{"compound": "Ba2La2TiNb2O12", "space_group": "R-3", "method": "r2SCAN", "magnetization M [μB/atom]": 0.00}
{"compound": "BeGa2O4", "space_group": "Pnma", "method": "HSEsol", "formation energy [eV/atom]": -2.26}
{"compound": "CaMnPH", "space_group": "P4/nmm", "method": "HSE06", "calculated minimum direct band gap [eV]": 1.59}
{"compound": "diboron trioxide", "space_group": "Pbcn", "method": "HSEsol", "calculated minimum direct band gap [eV]": 10.81, "ρ_calc [g cm⁻³]": 3.14, "energy above the convex hull of competing phases [meV per atom]": 12, "measured": "B2O3 (amorphous): density 1.85 g/cm³ (glass)"}